rhombohedral Hf2Zr2NbN5 (R3m), P_N center (next to 3 Hf and 3 Nb), 1 of 20 replaced | PBEsol | density of states within about 0.4 eV of the Fermi level: 0.316 states/eV per atom
LaYPd5Zn5 (P3m1), neutral Pd vacancy (next to 6 Pd and 2 Zn), 36-atom cell | r2SCAN+SOC | density of states within about 0.4 eV of the Fermi level: 0.411 states/eV per atom
monoclinic Hf3W3Mo2N8 (Pm) | r2SCAN | density of states within about 0.4 eV of the Fermi level: 0.278 states/eV per atom | energy of mixing from W3MoN4 and Hf3MoN4 in the Pmn21 structure: -137.0 meV/atom
L12 Pt3Zn | PBEsol | density of states within about 0.4 eV of the Fermi level: 0.755 states/eV per atom